## InGaZnO₄ in the amorphous phase, O atom (neighbours Ga at 1.86 Å (which has 3 O), In at 2.18 Å (5 O), In at 2.19 Å (5 O); 3.08 Å from the defect) at an O vacancy (charge +1; the missing O was bonded to 1 In, 1 Ga and 1 Zn; nearest metals Ga at 1.7 Å, Zn at 2.1 Å, In at 2.4 Å, Zn at 3.0 Å and Ga at 3.5 Å)
LAK on r2SCAN geometries results
remark: a learned potential made the glass; this form is never the stable one in HSE06
s contribution to the local spin moment in the PAW sphere: 0.006 electrons
p-electron spin moment of the atom within its PAW sphere: 0.058 electrons

## a-In–Ga–Zn–O with cation ratio In:Ga:Zn = 1:1:2, O atom (neighbours Ga at 1.82 Å (which has 3 O), Zn at 1.92 Å (4 O), In at 2.14 Å (6 O); 2.72 Å from the defect) at an O vacancy (charge +1; the missing O was bonded to 1 Ga and 3 Zn; nearest metals Ga at 1.6 Å, Zn at 2.0 Å, Zn at 2.1 Å, Zn at 2.3 Å and Zn at 3.3 Å)
HSE06 on r2SCAN geometries results
remark: a learned potential made the glass; this form is never the stable one in HSE06
s contribution to the local spin moment in the PAW sphere: 0.005 electrons
p-electron spin moment of the atom within its PAW sphere: 0.057 electrons

## a-In–Ga–Zn–O with cation ratio In:Ga:Zn = 1:3:6, Ga atom (neighbours O at 1.80, 1.85, 1.85 and 1.88 Å; nearest metal Zn at 2.94 Å; 2.54 Å from the defect) at interstitial H (charge 0; as H on metal; nearest metals Zn at 1.7 Å, Zn at 1.7 Å, Ga at 2.5 Å, Zn at 2.9 Å and In at 3.4 Å)
DFT-r2SCAN results
remark: a learned potential made the glass; the structure isn't a minimum in HSE06; this form is never the stable one in HSE06
s contribution to the local spin moment in the PAW sphere: -0.002 electrons
p-electron spin moment of the atom within its PAW sphere: -0.003 electrons
d-orbital spin population in the atom's PAW sphere: -0.001 electrons

## amorphous In-Ga oxide (In:Ga = 1:2), In atom (neighbours O at 2.06, 2.10, 2.31 and 2.32 Å; nearest metal Ga at 3.06 Å; 2.08 Å from the defect) at an O vacancy (charge +1; the missing O was bonded to 2 In and 1 Ga; nearest metals Ga at 1.9 Å, In at 2.1 Å, In at 2.4 Å, Ga at 3.0 Å and Ga at 3.4 Å)
DFT-r2SCAN results
remark: a learned potential made the glass; this form is never the stable one in HSE06
s contribution to the local spin moment in the PAW sphere: 0.065 electrons
p-electron spin moment of the atom within its PAW sphere: 0.041 electrons
d-orbital spin population in the atom's PAW sphere: 0.007 electrons

## amorphous indium zinc oxide with an atomic In:Zn ratio of 2:1, H atom (neighbours In at 1.91 Å (which has 3 O), Zn at 1.99 Å (4 O), Zn at 2.07 Å (4 O); nearest O at 2.47 and 2.48 Å) at an O vacancy holding one H (charge 0; as H on metal; the missing O was bonded to 3 In; nearest metals In at 2.0 Å, In at 2.0 Å, In at 2.7 Å, In at 3.4 Å and In at 3.5 Å)
DFT-r2SCAN results
remark: a learned potential made the glass; it may ionize in a larger cell; this form is never the stable one in HSE06
s contribution to the local spin moment in the PAW sphere: 0.014 electrons

## amorphous In-Ga-Zn oxide (In:Ga:Zn = 3:1:2), In atom (neighbours O at 2.07, 2.11, 2.15, 2.19, 2.28 and 2.54 Å; nearest metal Ga at 3.12 Å; 5.23 Å from the defect) at an O vacancy (charge +1; the missing O was bonded to 3 In; nearest metals In at 2.1 Å, In at 2.3 Å, In at 3.0 Å, Zn at 3.4 Å and Zn at 3.4 Å)
DFT-r2SCAN results
remark: a learned potential made the glass; it may ionize in a larger cell; this form is never the stable one in HSE06
s contribution to the local spin moment in the PAW sphere: 0.003 electrons
p-electron spin moment of the atom within its PAW sphere: 0.000 electrons
d-orbital spin population in the atom's PAW sphere: 0.000 electrons

## amorphous Ga-Zn oxide (Ga:Zn = 5:1), Ga atom (neighbours O at 1.81, 1.82, 1.82 and 1.93 Å; nearest metal Ga at 2.87 Å; 3.09 Å from the defect) at an O vacancy holding one H (charge 0; as H on metal; the missing O was bonded to 2 Ga and 1 Zn; nearest metals Ga at 1.8 Å, Ga at 2.0 Å, Zn at 2.4 Å, Ga at 3.1 Å and Ga at 3.1 Å)
HSE06 on r2SCAN geometries results
remark: a learned potential made the glass; this form is never the stable one in HSE06
s contribution to the local spin moment in the PAW sphere: -0.002 electrons
p-electron spin moment of the atom within its PAW sphere: -0.003 electrons
d-orbital spin population in the atom's PAW sphere: 0.000 electrons

## amorphous In-Ga-Zn oxide (In:Ga:Zn = 1:3:2), Zn atom (neighbours O at 1.92, 1.92 and 1.97 Å; H at 1.80 and 1.92 Å; nearest metal Zn at 2.94 Å; 1.8 Å from the defect) at an O vacancy holding two H (charge +1; as two H on metals; the missing O was bonded to 1 In, 1 Ga and 2 Zn; nearest metals Ga at 1.7 Å, Zn at 1.9 Å, Zn at 2.3 Å, In at 2.8 Å and Zn at 3.5 Å)
DFT-r2SCAN results
remark: a learned potential made the glass; this form is never the stable one in HSE06
s contribution to the local spin moment in the PAW sphere: -0.003 electrons
p-electron spin moment of the atom within its PAW sphere: 0.013 electrons
d-orbital spin population in the atom's PAW sphere: 0.048 electrons